Simulation summary

HSE06 hybrid DFT predicts that Zn3S2Se in P-4m2 has a calculated maximum bandgap in the neighbourhood of the Fermi energy of 2.782 eV and a calculated energy gap between occupied and unoccupied states of 2.782 eV.